Simulation summary

Compound, Case, Functional, Remark, Result
bare (0001) face of ruthenium, "tetrakis(dimethylamido)titanium adsorbed on a full inhibitor layer of butanethiol (bound by BuSH → C4H9S* + ½ H2; 5.7 per nm²), less one molecule per cell,, 1.57 nm² surface unit cell", transition-state theory on r2SCAN+rVV10, not checked against measurements; with estimated vibrations, log10 of the rate constant of molecular desorption in s⁻¹ (150 °C) 12.6
amorphous SiO₂ surface with an OH density of 4.1 nm⁻², "(1-ethyl-1,4-cyclohexadiene)(ethylbenzene)ruthenium adsorbed on a full inhibitor layer of trimethoxy(propyl)silane (bound by Si(nPr)(OMe)3 + H* → SiC5H13O2* + CH4O; 2.8 per nm²), 1.45 nm² surface unit cell", transition-state theory on optB88-vdW//r2SCAN+rVV10, not checked against measurements; crowded by its periodic images; one patch of a glass that a learned potential made; the slab has a lower form; with estimated vibrations, log10 of the rate constant of molecular desorption in s⁻¹ (150 °C) 9.6; log10 of the rate constant of molecular desorption in s⁻¹ (250 °C) 11.4; log10 of the rate constant of molecular desorption in s⁻¹ (350 °C) 12.6
amorphous Al2O3 with 7.2 OH per nm², "MoO2Cl2 adsorbed on a full inhibitor layer of dichlorodimethylsilane (bound by SiMe2Cl2 + H* → SiC2H6Cl* + HCl; 3.6 per nm²), less one molecule per cell,, 1.11 nm² cell", transition-state theory on rev-vdW-DF2//r2SCAN+rVV10, not checked against measurements; one patch of a glass that a learned potential made; the slab has a lower form; with estimated vibrations, log10 of the rate constant of molecular desorption in s⁻¹ (250 °C) 12.6
"NH₂/NH-terminated amorphous Si₃N₄ (4.3 NH₂/nm², 4.3 NH/nm²)", "MoF6 adsorbed on a full inhibitor layer of acetic acid (bound by AcOH + NH2* → C2H3O2* + NH3; 4.3 per nm²), less one molecule per cell,, 1.16 nm² surface unit cell", transition-state theory on rev-vdW-DF2//r2SCAN+rVV10, not checked against measurements; one patch of a glass that a learned potential made; the slab has a lower form; with estimated vibrations, log10 of the rate constant of molecular desorption in s⁻¹ (250 °C) 12.3
bare (110) face of tungsten, "Mo(C6H6)2 adsorbed on a full inhibitor layer of acetic acid (bound by AcOH → C2H3O2* + ½ H2; 7.4 per nm²), 1.48 nm² surface unit cell", transition-state theory on optB88-vdW//r2SCAN+rVV10, not checked against measurements; a structure isn't fully relaxed; with estimated vibrations, log10 of the rate constant of molecular desorption in s⁻¹ (150 °C) 11.4; log10 of the rate constant of molecular desorption in s⁻¹ (250 °C) 12.4; log10 of the rate constant of molecular desorption in s⁻¹ (350 °C) 13.0
clean TiN(100), "(benzene)(1,3-cyclohexadiene)ruthenium adsorbed on a full inhibitor layer of aniline (bound by aniline → C6H6N* + ½ H2; 4.5 per nm²), less one molecule per cell,, 1.78 nm² surface unit cell", transition-state theory on rev-vdW-DF2//r2SCAN+rVV10, not checked against measurements; its electronic state is in doubt; with estimated vibrations, log10 of the rate constant of molecular desorption in s⁻¹ (150 °C) 12.1
amorphous HfO₂ surface with 6.7 OH groups per nm² following the reaction MoOCl₄ → MoOCl₃* + Cl*, "H2 adsorbed, 1.19 nm² surface unit cell", transition-state theory on HSE06-D3(BJ)//r2SCAN+rVV10, not checked against measurements; one patch of a glass that a learned potential made; the precursor's own reaction is doubtful; the reference surface relaxed to a lower form, log10 of the rate constant of molecular desorption in s⁻¹ (150 °C) 11.8; log10 of the rate constant of molecular desorption in s⁻¹ (250 °C) 11.7; log10 of the rate constant of molecular desorption in s⁻¹ (350 °C) 11.7; log10 of the rate constant of molecular desorption in s⁻¹ (450 °C) 11.6
bare (111) face of copper, "Hf(NO3)4 adsorbed on a full inhibitor layer of acetic acid (bound by AcOH → C2H3O2* + ½ H2; 6.7 per nm²), 1.48 nm² surface unit cell", transition-state theory on rev-vdW-DF2//r2SCAN+rVV10, "not checked against measurements; the adsorbed precursor has a lower state, perhaps behind a barrier; with estimated vibrations", log10 of the rate constant of molecular desorption in s⁻¹ (150 °C) 12.1
pristine C54-TiSi₂(001), "tetrakis(dimethylamido)hafnium adsorbed on a full inhibitor layer of butanethiol (bound by BuSH → C4H9S* + H*; 5.1 per nm²), less one molecule per cell,, 1.57 nm² surface unit cell", transition-state theory on rev-vdW-DF2//r2SCAN+rVV10, not checked against measurements; the slab has a lower form; with estimated vibrations, log10 of the rate constant of molecular desorption in s⁻¹ (150 °C) 12.3
"Si(100)-(2×1), with one H on each dimer atom", "GeH4 adsorbed, 1.18 nm² cell", transition-state theory on HSE06-D3(BJ)//r2SCAN+rVV10, not checked against measurements, log10 of the rate constant of molecular desorption in s⁻¹ (150 °C) 11.9; log10 of the rate constant of molecular desorption in s⁻¹ (250 °C) 12.4; log10 of the rate constant of molecular desorption in s⁻¹ (350 °C) 12.6; log10 of the rate constant of molecular desorption in s⁻¹ (450 °C) 12.8
bare (110) face of molybdenum, "MoO2Cl2 adsorbed on a full inhibitor layer of 1-hexyne (bound by BuCCH → C6H9* + ½ H2; 5.9 per nm²), 1.54 nm² surface unit cell", transition-state theory on optB88-vdW//r2SCAN+rVV10, not checked against measurements; with estimated vibrations, log10 of the rate constant of molecular desorption in s⁻¹ (250 °C) 12.6